DFT results

- amorphous Si3N4 with 4.3 F and 4.3 NH per nm², reaction SiMe3(NMe2) → SiMe3* + NMe2* (opening one of the surface's Si-N bonds; SiMe3(NMe2) = (dimethylamino)trimethylsilane), 1.16 nm² cell: r2SCAN+rVV10 (remark: not checked against measurements; its edge-sharing tetrahedra may be unusually reactive; one patch of a glass that a learned potential made; the slab has a lower form) adsorbed-product state energy with respect to the isolated reactants -0.77 eV
- copper dialuminide in #140, unsupported (110) film with a thickness of 0.99 nm, made, atomic layers: 9, termination: Al on both faces, as-cut spacing to next Al layer: 1.35 Å, adsorbate: ordered F on top face, coverage: 4.9 atoms/nm²: RPBE on rescaled r2SCAN geometries N(EF) per atom of the conductor 0.381 states/(eV atom)
- InGaZnO4 (amorphous, quench rate = 3 K/ps), O atom (bonded to 2 In and 2 Zn; 3.93 Å from the defect) at interstitial H (charge -1; as a hydroxyl; nearest metals Ga at 2.4 Å, In at 2.5 Å, In at 2.8 Å, In at 3.2 Å and Zn at 3.3 Å): DFT-r2SCAN (remark: such values missed their lab check; a learned potential made the glass; it may ionize in a larger cell; metals trap two of the electrons, and in HSE06 such forms are almost never as stable as charge +1; includes a lasting rearrangement of the glass) ¹⁷O quadrupole coupling constant (C_Q) 2.00 MHz, electric-field-gradient (EFG) asymmetry η 0.62
- monoclinic zirconia in #14, Ar diffusing interstitially, path: the lowest for long-range travel within one plane, charge 0: DFT-PBEsol (remark: not checked against measurements) migration energy barrier 2.30 eV, migration volume (positive if pressure raises the barrier) 9.0 Å³, dE_m/dε for in-plane biaxial strain, (001) plane (ε > 0 in tension) -234 meV/%, strain sensitivity of the diffusion (migration) barrier, ∂Em/∂ε, uniaxial stress along [100], tension positive -61 meV/%
- gaseous FeCl2(CO), name: carbonyldichloroiron: ωB97X-D3(BJ) Fe–Cl distance (center to ligand) 2.161 Å, Fe–C separation 2.170 Å, C–Fe–Cl angle 103 °, Cl–Fe–Cl interatomic angle 154 °
- diplatinum silicide in #139, Si_Pt defect: LAK + defect scattering theory (remark: not checked against measurements; spin-orbit coupling would change it) Δρ0,avg/c in the dilute limit 19.2 μΩ cm per at.%
- (CH3)3CNH2 adsorbed on Si-terminated Mo5Si3(110): rev-vdW-DF2 (remark: this method missed its lab check on binding energies) harmonic ΔG_ads at 200 °C, 10 Pa 0.31 eV, harmonic ΔG_ads at 300 °C, 10 Pa 0.57 eV, harmonic ΔG_ads at 400 °C, 10 Pa 0.84 eV
- a Si dangling bond (backed by two C and one N) near the interface of nitrided SiO2 on 4H-SiC(11-20), 0.6 Å into the 4H-SiC from interface 1, total charge 0, reaction: Si-H + NH3 → Si-NH2 + H2: HISS (remark: one path at one site in one model; not checked against measurements) E(initial) w.r.t. isolated passivated site (q = 0) + gas-phase NH3 0.84 eV, final-state energy relative to the isolated neutral passivated site and gas-phase NH3 0.22 eV
- gas-phase reaction P(NHMe)3 → P(NHMe)2 + NHMe: PBE0-D3(BJ) reactant P-N distance to the leaving group 1.725 Å, cumulative Wiberg-Mayer bond order of the leaving ligand to the remaining fragment 0.86, compliance-based force constant of the bond that breaks 348 N/m, net charge on the dissociating ligand in the undissociated reactant from Bader analysis -0.68 e, electronic bond dissociation energy without fragment relaxation 351 kJ mol⁻¹
- HfO2:Ce (Pca2₁, Ce on 6.25% of cation sites), (001) thin film under -3% biaxial strain, one quasirandom Hf30Ce2O64 supercell: DFT (LDA) (remark: not checked against measurements) mean static relative permittivity at constant strain 20.7, εzz^S (static, z along the film normal) 22.0, average ion-clamped dielectric constant ε∞ 5.36, static relative permittivity εr along the long axis a at constant strain 18.3, κ along b (static, fixed strain) 21.9, clamped static relative permittivity along the polar axis c 22.0
- Al(CH3)2Cl* → Al(CH3)2* + Cl* on Al/Ni-terminated NiAl(110): r2SCAN+rVV10//rev-vdW-DF2 (remark: the same calculation in rev-vdW-DF2 missed its lab check; the saddle has no imaginary mode on a rigid slab) activation barrier relative to the adsorbed reactant 0.13 eV, ETS − E(gas-phase reactant) -1.15 eV
- monoclinic HfO2(001) film on an amorphous SiO2 substrate, Hf atom (bonded to 6 O at 1.90 to 2.64 Å; 2.5 Å from the defect's centre; 0.8 Å into the monoclinic HfO2 from the interface) at an O vacancy (charge +1; spin moment 1 μB; 2.6 Å into the monoclinic HfO2 from the interface) in a stack: r2SCAN ΔSCF on HSE06 geometries (remark: atoms' shifts narrowly missed their lab check; one small model of the interface; the mean of any spin-split line; includes a move of the unpaired electrons, which photoemission may not show; the frozen core made Hf's shifts 21% too large in test molecules) Hf 4f core-level shift (CLS) referenced to the mean binding energy within the m-HfO2 in the absence of the defect -0.10 eV
- α-cristobalite SiO2(101) with 4.9 single silanols per nm², then modified (added HCl: 0.6 per nm²), recoil ejection of Cl from the surface, 1.63 nm² slab at 0 K, Cl launched along the outward normal from 1.59 Å below the top atom, 1 bond to substrate Si: HSE06 on r2SCAN geometries (remark: not checked against measurements) unrelaxed removal energy of neutral Cl (all atoms fixed) 5.01 eV
- HO2⁻-mediated Ge–Ge bond oxidation of the Ge model cluster Ge(OH)3–GeH3 in water, 3 extra explicit H2O, [etchant] = 1 M, multistep oxidation pathway: ωB97M-V/C-PCM//B3LYP-D4 (remark: this method missed its lab check; probably too high, as this functional overestimates saddles with a long O-O bond; ωB97M-V's barriers for Ge and SiGe are far above those from measured etch rates) overall free-energy barrier ΔG‡ (25 °C, largest climb from the reactants or any earlier minimum) 67.8 kJ mol⁻¹, log10 of the per-bond transition state theory rate in s⁻¹ at 25 °C in 1 M etchant 0.9
- gas-phase ligand-exchange reaction MoCl5 + SiH3N(CH3)2 → Mo(N(CH3)2)Cl4 + SiH3Cl: transition-state theory with Eckart tunneling on PW6B95-D3(BJ)//ωB97X-D3(BJ) (remark: not checked against measurements; overstated, as the saddle lies below the reactants) log10 k_HPL at 100 °C (k in cm³/molecule/s) -17.2, log10 k_HPL at 200 °C (k in cm³/molecule/s) -17.1, log10 k_HPL at 300 °C (k in cm³/molecule/s) -17.0, log10 k_HPL at 400 °C (k in cm³/molecule/s) -16.9
- zinc-blende indium phosphide in #216, Ga_In defect, neutral charge state: DFT-PBEsol Ga self-force constant (same in all directions) 8.5 eV/Å²
- amorphous In-Ga-Zn oxide (In:Ga:Zn = 2:2:1), In atom (bonded to 5 O at 2.09 to 2.27 Å) (the lower in coupling of 2 such), defect-free, quenched sample 7: LAK on r2SCAN geometries (remark: such values missed their lab check, which had only other elements; a learned potential made the glass) ¹¹⁵In C_Q -148 MHz
- gas-phase dissociation SiMeI2 → SiMeI + I: B2GP-PLYP-D3(BJ)//ωB97X-D3(BJ) (remark: not checked against measurements) BDE(0 K) 2.01 eV
- the gas-phase dissociative ionization e⁻ + GeMe3(OMe) → GeMe3⁺ + OCH3 + 2 e⁻: r2SCAN-D4//ωB97X-D3(BJ) (remark: not checked against measurements) thermodynamic threshold (T = 0 K) 10.11 eV
- AlMo3 in #223, Ti_Mo defect: DFT-r2SCAN (remark: not checked against measurements) formation energy relative to the most stable Ti site in the extreme Mo-rich limit, where a native defect has zero formation energy 0.67 eV, formation energy relative to the most stable Ti site in the extreme Al-rich limit, where a native defect has zero formation energy 0.00 eV, E_f − E_f,min for Ti sites at mid-range chemical potentials 0.00 eV
- M-phase (P21/c) Hf0.5Zr0.5O2 (111) film with 5 layers of metal ions and vacuum on both sides, hafnium and zirconium occupying alternate planes, 1 NH3 added to each face of the 49 Å² cell: one-shot HSE06 on r2SCAN+rVV10 orbitals and geometries (remark: this method missed its lab check; sensitive to the arrangement of H; the k-mesh can miss a band edge) average bulk-referenced IP of the two surfaces 6.82 eV
- the gas-phase reaction Si2H6 + H2O → SiH3(OH) + SiH4: transition-state theory on ωB97M(2)//PBE0-D3(BJ) (remark: not checked against measurements; the barrier from the reactants' complex may be much higher) log10 of the pseudo-first-order rate coefficient (s⁻¹) at 200 °C under 100 Pa of the co-reactant -15.3, log10 of the pseudo-first-order rate coefficient (s⁻¹) at 300 °C under 100 Pa of the co-reactant -12.0, log10 of the pseudo-first-order rate coefficient (s⁻¹) at 400 °C under 100 Pa of the co-reactant -9.6
- Al(N(CH3)2)2F on Al-terminated Al3Ta(110): rev-vdW-DF2 adsorbate Al–F bond length 1.85 Å
- Ti in P63/mmc, Ag migration by the vacancy mechanism, on Ti's site, paired with a vacancy of Ti: DFT-r2SCAN (remark: not checked against measurements) migration energy in the (001) plane 0.82 eV, upper bound on the 3D migration barrier 1.02 eV, E_saddle,max (solute hops) − E_min (solute–vacancy pair) 0.82 eV, solute–vacancy binding enthalpy at 0 K (positive when the pair is bound) 0.21 eV
- gas-phase dissociative ionization e⁻ + MoO(Me-amd) → MoO⁺ + Me-amd + 2 e⁻, Me-amd: N,N'-dimethylacetamidinato: ωB97M-V//ωB97X-D3(BJ) (remark: not checked against measurements; a ground state's spin is unsure) thermodynamic threshold (T = 0 K) 12.13 eV
- wurtzite AlN doped with 16.7% Y on the cation sites, with the dopants aligned in continuous columns along the c axis, Al40Y8N48 periodic cell, no epitaxial constraint, relaxed lattice: DFT (LDA) longitudinal wave velocity along the c axis at constant electric displacement 9.49 km/s
- Al3YN4 in #8, H_i defect, ordered alloy: DFT-HSE06 (remark: a lower state may be missing) most positive thermodynamically stable charge state 1 e, lower end of the stable charge-state range -1 e
- 4H-silicon carbide in #186, C_i defect, total magnetic moment 1 μB for q = +1 and 2 μB for q = 0: DFT-r2SCAN (remark: the spin is unsure; from an extrapolated curve; such barriers missed their lab check, and real ones can be far lower) classical barrier for electron capture at charge state +1 (configuration-coordinate diagram) 0.63 eV
- the gas-phase ion-pair formation e⁻ + BF(NH2)2 → BF(NH2)⁺ + NH2⁻ + e⁻: CCSD(T)//ωB97X-D3(BJ) (remark: not checked against measurements) thermodynamic threshold (T = 0 K) 12.02 eV
- titanium aluminide in #123, unsupported (001) film with a thickness of 1.83 nm, made, 9-atomic-layer film, symmetric Al termination, indexed in the four-atom cell setting: RPBE on rescaled r2SCAN geometries (remark: this method missed its lab check on elements' work functions) electron work function 3.96 eV
- gas-phase oxidative addition Ru(C2H5)Cp(CO) + CH4 → RuH(C2H5)(CH3)Cp(CO): r2SCAN-D4//ωB97X-D3(BJ) (remark: the same calculation in ωB97M-V missed its lab check on transition metals' reaction enthalpies) ΔrH(298 K) 49.9 kJ mol⁻¹
- tungstenite (tungsten disulfide) in #194, Sb_W defect: DD-RSH-CAM (remark: a charge may not be stable; this method missed its lab check) trap level Et − Ev (−/2−) 1.55 eV, trap depth Ec − Et (−/2−) 0.07 eV